Calculated properties

Within r2SCAN+rVV10//rev-vdW-DF2, Al(Me-amd)(C2H5)2* → Al(C2H5)2* + Me-amd* on Al/Rh-terminated RhAl(110) (Me-amd: N,N'-dimethylacetamidinate) (remark: the same calculation in rev-vdW-DF2 missed its lab check; only an estimate, as no saddle converged) is found to have a forward activation barrier from the adsorbed reactant of 0.13 eV and a transition-state energy referenced to the vapour-phase reactant of -1.92 eV. gaseous MoCl4I (name: tetrachloroiodomolybdenum) was studied in CCSD(T)//ωB97X-D3(BJ) (remark: not checked against measurements; a large triples correction), where its ionisation energy (vertical) equals 8.85 eV. Within r2SCAN+rVV10, 5-atom Ir cluster on the Pt(111) surface (energetically best mounded or standing shape) (remark: the program warned about an electronic state) is found to have a shortest Ir-Ir bond length in the cluster of 2.46 angstrom, a closest contact with a surface Pt atom of 2.55 angstrom, a qB(cluster) of 0.50 e, a net Hirshfeld spin moment of the cluster of 1.3 Bohr magnetons and a binding energy of the cluster to the surface, relative to the free cluster in the same frozen geometry (positive if bound) of 12.34 eV. Within DFT-r2SCAN, an In atom (bonded to 6 O at 2.08 to 2.44 Å) in a-InGaZnO4 (pristine structure from quench run 6) (remark: such values missed their lab check, which had only other elements; a learned potential made the glass) is found to have a C_Q(¹¹⁵In) of 175 MHz and a η (EFG) of 0.32. An F atom (bonded to Hf; accepting an H bond from N; F-Hf 1.95 Å) of intact adsorbed HfF4 on amorphous Si3N4 with NH2 and NH surface densities of 4.3 and 4.3 nm⁻², respectively (coverage 0.86 × 10¹⁴ cm⁻²) was studied in r2SCAN on r2SCAN+rVV10 geometries (remark: one small patch, and a learned potential made the glass; the surface is metastable, as it has a lower form), where its net Bader charge of the fluorine atom in the ground state equals -0.74 e, its net Bader charge of the core-ionized fluorine atom, core-hole charge included equals 0.03 e and its screening electrons gained by the adsorbate with the core hole (Bader count, which overstates charge transfer) equals 0.14. Within vdW-DF2, SiH4 on bare NiSi(010), Miller indices referred to the Pnma cell with b as the short axis (0.89 intact molecules per nm²) (remark: not checked against measurements; the thin slab distorts; the surface is metastable, as it has a lower form; at best metastable, as a reacted form is lower in r2SCAN+rVV10) is found to have an adsorption energy E_ads (negative = exothermic) of 0.09 eV. The reaction O-H* + HfCl4 → O-HfCl3* + HCl at a full inhibitor layer of pyrrole (bound by pyrrole + OH* → C4H4N* + H2O; 3.3 per nm²) on amorphous HfO2 film surface with an areal OH density of 6.7/nm² (at a gas pressure of 10 Pa, in a 1.19 nm² simulation cell) was studied in transition-state theory on ωB97M-V//r2SCAN+rVV10 (remark: not checked against measurements; from a constrained structure, not a true saddle; one patch of a glass that a learned potential made; the true top may be higher; with estimated vibrations), where its log10 of the first-order rate constant for reaction of the adsorbed species, in s⁻¹, at 250 °C equals 3.4. an adlayer of IrCp on Ir(111) (1.61 nm² surface supercell) was studied in rev-vdW-DF2 (remark: not checked against measurements; a forced packing, past saturation), where its average formation energy per adsorbed species at 5.6 per square nanometre, referred to solid iridium and the gases CH4 and H2 equals 6.21 eV. gaseous GaC9H19N2 in the saturated vapor over solid Ga2(C7H13N2)2(Me)4 (C7H13N2 has SMILES CC(C)[N-]C1=NCCC1) (molecular crystal, P21/c symmetry, primitive-cell Z = 2, hypothetical structure with the Al analogue as template) was studied in r2SCAN-D4//rev-vdW-DF2 (remark: the same calculation in rev-vdW-DF2 missed its lab check on differences between like compounds; melting and decomposition are ignored; this method overstates metal-organics' vapor pressures, on average over tenfold), where its mole fraction at the temperature giving a vapor pressure of 1 Torr equals 1. An O atom (in O4Ru; bonded to Ru; one of 2 alike) of reacted RuO4 (turned into CH3O4Ru (with CH3 from the slab, on Si)) on amorphous SiO2 with 2.1 OSiMe3 and 2.1 OH per nm² (coverage 0.69 × 10¹⁴ cm⁻²) was studied in HSE06 ΔSCF on r2SCAN+rVV10 geometries (remark: not checked against measurements; one small patch, and a learned potential made the glass; the surface is metastable, as it has a lower form; other products may be lower), where its O 1s binding energy minus that of O bonded to Ru in gaseous RuO4 equals -2.73 eV. P at the Σ5 (310)[001] symmetric tilt grain boundary in bcc Mo (1.27 solute atoms per nm²) was studied in DFT-PBEsol (remark: the same calculation in r2SCAN missed its lab check), where its impurity segregation energy at its preferred segregation site, relative to its preferred site in bulk molybdenum (negative if bound) equals -1.47 eV. Within r2SCAN+rVV10, the polar Pca2₁ phase of HfO2 with 3.12 cat.% Ca and compensating vacancies on 1.56% of O sites ((001) film, +3% biaxial strain, one Hf31CaO63 SQS) is found to have a mean net Bader charge of Ca of 1.59 e, a mean net Bader charge of Hf of 2.73 e and a mean net Bader charge of O of -1.37 e.